Compound & Space group & Case & Theory & Remark & Result \\
\hline
Zn4SeS3 & P-43m, no. 215 & oxygen at an interstitial site, atomically ordered alloy & DD-RSH-CAM & a lower state may be missing; this method missed its lab check & transition level above valence band (+2/+1) 0.45 eV; transition level below conduction band (+2/+1) 3.26 eV; transition level above valence band (+1/0) 0.71 eV; transition level below conduction band (+1/0) 2.99 eV; transition level above valence band (0/-2) 2.25 eV; transition level below conduction band (0/-2) 1.46 eV \\
β-Ga2O3 & - & selenium-on-oxygen substitution, on O bonded to 3 Ga at 1.91 Å on average, magnetization 1 μB per cell at charge +3 and 0 μB per cell at charge +2 & r2SCAN meta-GGA & one charge is never the lowest (negative U); this method missed its lab check & transition level above valence band (+3/+2) 0.05 eV; transition level below conduction band (+3/+2) 2.98 eV \\
A-La2O3 & - & platinum-on-lanthanum substitution & HSE06 hybrid DFT & spin-orbit coupling matters here, and is left out; less sure for a partly filled d or f shell; r2SCAN misplaces the host's 4f levels; the host's gap may be too narrow & transition level above valence band (+4/+1) 0.88 eV; transition level below conduction band (+4/+1) 4.35 eV; transition level above valence band (+1/-1) 1.72 eV; transition level below conduction band (+1/-1) 3.51 eV; transition level above valence band (-1/-3) 3.34 eV; transition level below conduction band (-1/-3) 1.89 eV \\
vanadium incorporated in place of tin in a single 1T-SnS2 layer in vacuum & - & - & r²SCAN+rVV10+SOC & such values missed their lab check & transition level above valence band (0/-1) 1.09 eV; transition level below conduction band (0/-1) 0.86 eV; transition level relative to the vacuum level (0/-1) -6.02 eV; transition level above valence band (-1/-2) 2.61 eV; transition level below conduction band (-1/-2) -0.65 eV; transition level relative to the vacuum level (-1/-2) -4.50 eV \\